Simulation summary

With r²SCAN ΔSCF on r²SCAN+rVV10 geometries, we obtain for a surface Ti atom (bonded to 5 N, and to Cl and W of the adsorbate; level with the adsorbate-free surface's top heavy atom) beside reacted WCl6 (split into Cl4W (on N and Ti) and 2 × Cl (on Ti)) on clean (100) surface of TiN (surface coverage 0.86 nm⁻²) (remark: its lab check passed, but had no case like this; other products may be lower) a Ti 2p3/2 core-level shift with respect to the substrate line of 0.10 eV, an initial-state component of the Ti 2p3/2 binding energy shift with respect to the substrate line of 0.01 eV and a final-state contribution to the Ti 2p3/2 core-level shift relative to the substrate peak of 0.09 eV.